NaLaMgWO6 (C2/m), (0 0 1) surface by r²SCAN -> VBM depth below vacuum 5.7 eV
Ba3Y2O6 (I4/mmm), (1 0 1) surface by r²SCAN -> VBM depth below vacuum 4.2 eV
zincospiroffite (Zn2Te3O8), (1 1 1) surface by r²SCAN -> VBM depth below vacuum 6.5 eV
KBaAsO4 (Pnma), (2 1 0) surface by r²SCAN -> VBM depth below vacuum 6.1 eV
MnPSe3 (C2/m), (001) surface by r²SCAN+rVV10 -> VBM depth below vacuum 5.7 eV
stannite-type copper magnesium tin sulfide, (0 0 1) surface by r²SCAN -> VBM depth below vacuum 5.1 eV
TlGaTe2 (thallium gallium ditelluride) (I4/mcm), (1 1 0) surface by r²SCAN+rVV10 -> VBM depth below vacuum 4.5 eV
PrAsO3 (P21/m), (1 1 -1) surface by r²SCAN (remark: 4f levels left out) -> VBM depth below vacuum 5.7 eV
K2Mo3O10 (dipotassium trimolybdate) (C2/c), (1 1 0) surface by r²SCAN -> VBM depth below vacuum 7.3 eV
BiSnSe2F (P4/nmm), (0 0 1) surface by r²SCAN+rVV10 -> VBM depth below vacuum 5.3 eV
Pb3Bi2Te6 (R-3m), (0001) surface by r²SCAN+rVV10 -> VBM depth below vacuum 5.4 eV
Li3GdSb2 (P-3m1), (0001) surface by r²SCAN -> VBM depth below vacuum 3.2 eV
GdFeO3-type bismuth manganese trioxide, (1 0 0) surface by r²SCAN -> VBM depth below vacuum 5.1 eV
Cs2Sb3Te6 (C2/m), (0 1 0) surface by r²SCAN+rVV10 -> VBM depth below vacuum 4.3 eV
Cd4SeS3 (Pmn21), (010) surface by r²SCAN+rVV10 -> VBM depth below vacuum 6.1 eV
SbAsS3 (Pnma), (0 0 1) surface by r²SCAN+rVV10 -> VBM depth below vacuum 5.7 eV
ZnAl4As4Se (R3m), (11-20) surface by r²SCAN+rVV10 -> VBM depth below vacuum 5.6 eV
LiNd2RuO6 (P21/c), (0 1 1) surface by r²SCAN (remark: 4f levels left out) -> VBM depth below vacuum 4.4 eV
Y3Fe4GaO12 (I-42d), (1 1 0) surface by r²SCAN+U -> VBM depth below vacuum 5.5 eV
magnesium metasilicate post-perovskite, (1 1 2) surface by r²SCAN -> VBM depth below vacuum 6.5 eV
iridarsenite (iridium diarsenide), (1 0 0) surface by r²SCAN -> VBM depth below vacuum 5.3 eV
NiGeTeO6 (P42nm), (1 1 0) surface by r²SCAN+U -> VBM depth below vacuum 7.2 eV
melilite-type Ba2CoGe2O7, (2 0 1) surface by r²SCAN -> VBM depth below vacuum 4.6 eV
Ca2Nb3O8 (C2/m), (110) surface by r²SCAN -> VBM depth below vacuum 3.5 eV
Zn2InGaO5 (P63/mmc), (10-10) surface by r²SCAN -> VBM depth below vacuum 6.3 eV
Ba2Ta2O7 (Cmcm), (0 1 0) surface by r²SCAN -> VBM depth below vacuum 7.1 eV
BiAlO3 (Pcca), (0 1 0) surface by r²SCAN -> VBM depth below vacuum 4.9 eV
Sr2NiWO6 (I4/m), (100) surface by r²SCAN+U+rVV10 -> VBM depth below vacuum 6.0 eV
B4C (tetraboron carbide) (Cm), (0 1 0) surface by r²SCAN -> VBM depth below vacuum 5.5 eV
PrZnSbO (P4/nmm), (1 0 2) surface by r²SCAN (remark: 4f levels left out) -> VBM depth below vacuum 3.5 eV
Ag2GeS3 (Cmc21), (1 0 0) surface by r²SCAN+rVV10 -> VBM depth below vacuum 5.9 eV
Cs2CeO3 (Cmc21), (110) surface by r²SCAN -> VBM depth below vacuum 3.1 eV